{"compound": "amorphous Si oxynitride with 12% N", "method": "HSE", "remark": "a learned potential made the glass", "calculated electronic gap counting tail states [eV]": 5.59}
{"compound": "a-Si0.65Ta0.29Y0.06O1.93N0.123", "method": "HSE", "remark": "a learned potential made the glass", "calculated electronic gap counting tail states [eV]": 4.28}
{"compound": "a-(SiO2)0.851(Ta2O5)0.149", "method": "HSE", "remark": "a learned potential made the glass", "calculated electronic gap counting tail states [eV]": 5.40}
{"compound": "a-(SiO2)0.66(MgO)0.277(La2O3)0.064", "method": "HSE", "remark": "a learned potential made the glass", "calculated electronic gap counting tail states [eV]": 5.71}
{"compound": "a-Al0.55Si0.36La0.09O1.243N0.292", "method": "HSE", "remark": "a learned potential made the glass", "calculated electronic gap counting tail states [eV]": 4.44}
{"compound": "a-Mg0.5Si0.5O1.072N0.285", "method": "HSE", "remark": "a learned potential made the glass", "calculated electronic gap counting tail states [eV]": 4.29}
{"compound": "a-Si0.83Al0.17O1.166N0.5", "method": "HSE", "remark": "a learned potential made the glass", "calculated electronic gap counting tail states [eV]": 4.93}
{"compound": "a-Si0.9Sr0.1O1.222N0.452", "method": "HSE", "remark": "a learned potential made the glass", "calculated electronic gap counting tail states [eV]": 4.52}